Calculated properties

r2SCAN with semicore states gives a Ga atom (bonded to 4 O at 1.81 to 1.85 Å) in amorphous InGaZnO4 (defect-free, quenched sample 6) (remark: such values missed their lab check; a learned potential made the glass) a ⁷¹Ga NMR quadrupolar coupling parameter C_Q of 9.4 MHz. HSE06 on r2SCAN geometries gives a Ga atom (bonded to 4 O; 2.57 Å from the defect) at interstitial H (charge -1; as H on metal; nearest metals Ga at 1.6 Å, Ga at 2.4 Å, Ga at 2.6 Å, Ga at 2.9 Å and Ga at 2.9 Å) in amorphous Ga2O3 (remark: such values missed their lab check; a learned potential made the glass; the structure isn't a minimum in HSE06; usually not the lowest form at this charge) a ⁷¹Ga NMR quadrupolar coupling parameter C_Q of 22.1 MHz. HSE06 on r2SCAN geometries gives a Ga atom (bonded to 4 O; 3.07 Å from the defect) at interstitial H (charge -1; as a hydroxyl; nearest metals Ga at 2.6 Å, Ga at 2.6 Å, In at 2.8 Å, Ga at 3.1 Å and Ga at 3.1 Å) in amorphous ternary oxide containing indium and gallium in a mole ratio of 1 to 5 (remark: such values missed their lab check; a learned potential made the glass; metals trap two of the electrons, and in HSE06 such forms are almost never as stable as charge +1) a ⁷¹Ga NMR quadrupolar coupling parameter C_Q of -5.9 MHz. r2SCAN predicts that a Ga atom (bonded to 4 O; 3.20 Å from the defect) at interstitial H (charge +1; as a hydroxyl; nearest metals In at 2.6 Å, In at 2.6 Å, In at 3.0 Å, In at 3.1 Å and In at 3.2 Å) in In-Ga-Zn oxide (amorphous, 10:1:1 metal atomic ratio) (remark: such values missed their lab check; a learned potential made the glass; includes a lasting rearrangement of the glass; the sign means little, as η is near 1) has a ⁷¹Ga NMR quadrupolar coupling parameter C_Q of -15.2 MHz and a quadrupolar asymmetry of 0.94. LAK on r2SCAN geometries predicts that a Ga atom (with a share of the trapped electrons; neighbours O at 1.94 and 1.94 Å; H at 1.76 Å; nearest metal In at 2.77 Å; 1.76 Å from the defect) at an O vacancy holding one H (charge -1; as H on metal; the missing O was bonded to 3 In and 1 Ga; nearest metals In at 2.1 Å, Ga at 2.2 Å, In at 2.5 Å, In at 2.7 Å and In at 3.7 Å) in amorphous ternary oxide containing indium and gallium in a mole ratio of 3 to 1 (remark: such values missed their lab check; a learned potential made the glass; it may ionize in a larger cell; metals trap two of the electrons, and in HSE06 such forms are almost never as stable as charge +1) has a ⁷¹Ga NMR quadrupolar coupling parameter C_Q of -16.3 MHz and a quadrupolar asymmetry of 0.17. LAK on r2SCAN geometries predicts that a Ga atom (bonded to 4 O; 3.48 Å from the defect) at interstitial H (charge -1; as a hydroxyl; nearest metals Ga at 2.5 Å, Ga at 2.7 Å, In at 2.8 Å, In at 3.0 Å and Ga at 3.2 Å) in In-Ga-Zn oxide (amorphous, 2:3:1 metal atomic ratio) (remark: such values missed their lab check; a learned potential made the glass; it may ionize in a larger cell; metals trap two of the electrons, and in HSE06 such forms are almost never as stable as charge +1) has a ⁷¹Ga NMR quadrupolar coupling parameter C_Q of -13.0 MHz. HSE06 on r2SCAN geometries predicts that a Ga atom (bonded to 4 O; 2.87 Å from the defect) at an O vacancy holding two H (charge +2; as one H on metal and a hydroxyl; the missing O was bonded to 3 In; nearest metals In at 1.9 Å, In at 2.1 Å, In at 2.3 Å, In at 3.1 Å and Ga at 3.3 Å) in In-Ga-Zn oxide (amorphous, 2:1:1 metal atomic ratio) (remark: such values missed their lab check; a learned potential made the glass) has a ⁷¹Ga NMR quadrupolar coupling parameter C_Q of 11.0 MHz. r2SCAN gives a Ga atom (bonded to 4 O; 3.18 Å from the defect) at interstitial H (charge -1; as a hydroxyl; nearest metals Zn at 2.5 Å, Zn at 2.5 Å, Zn at 2.6 Å, Zn at 2.8 Å and Zn at 3.0 Å) in In-Ga-Zn oxide (amorphous, 1:3:6 metal atomic ratio) (remark: such values missed their lab check; a learned potential made the glass; it may ionize in a larger cell; metals trap two of the electrons, and in HSE06 such forms are almost never as stable as charge +1) a ⁷¹Ga NMR quadrupolar coupling parameter C_Q of 12.5 MHz and a quadrupolar asymmetry of 0.19.